Computed values

Compound & Space group & System & Method & Remark & Net moment [μB per atom] & experimental value \\
\hline
Fe$_2$NbTe$_3$ & P2$_1$/m, No. 11 & two-dimensional crystal, 2 ML & rVV10 & - & 0.7 & - \\
Ga$_3$MnNi$_2$(101) surface & P4/mmm, No. 123 & film thickness 10.5 Å & r²SCAN & - & 0.6 & - \\
Cd$_4$FeOSe$_2$Te$_2$ & C2, No. 5 & - & r²SCAN & - & 0.4 & - \\
CoIr$_2$Mo(100) surface & I4/mmm, No. 139 & film thickness 5.7 Å & r²SCAN & - & 0.6 & - \\
Co$_2$Ge$_2$NiPd(11$\bar{2}$0) surface & P3m1, No. 156 & film thickness 8.0 Å & EV93 & - & 0.4 & - \\
Mn$_{2}$ZnC & P6$_{3}$/mmc & (10-10) face, 12.2 Å film & r²SCAN & - & 1.4 & - \\
CrP & I41md & (100) surface, 6.0 Å film & PBEsol & doubtful & 0.1 & - \\
InPtU & P$\bar{6}$2m, No. 189 & - & r²SCAN & - & 0.8 & saturation moment per atom 0.0833 μB (Fe2P type, polycrystal, 4.2 K, spontaneous moment) \\
Co$_2$Rh(101) surface & P4/nmm, No. 129 & film thickness 10.0 Å & optPBE-vdW & - & 1.2 & - \\
ScVO3 & Pnma & - & r²SCAN & - & 0.4 & - \\
YbCr2Si2 & I4/mmm & (100) surface, 7.4 Å film & PBEsol+SOC & doubtful; 4f moments left out & 0.3 & - \\
Ti3VCo4 & P4/mmm & (110) surface, 6.2 Å film & PBEsol & - & 0.1 & - \\
CuTa2O6 & P-1 & (100) surface, 14.6 Å film & PBEsol & not the ground state & 0.1 & - \\
CIrV$_2$ & - & film with its surfaces parallel to the (11$\bar{2}$0) planes, thickness ≈ 7 Å, indices referred to the ordered cell, Co substituted for the outermost Ir & r²SCAN & doubtful & 0.0 & - \\
CuNi$_6$Pt & P4/mmm, No. 123 & - & HSE06 & - & 0.7 & - \\
AgCo$_2$Cu(11$\bar{2}$0) surface & R3m, No. 160 & film thickness 7.8 Å & r²SCAN & - & 1.0 & - \\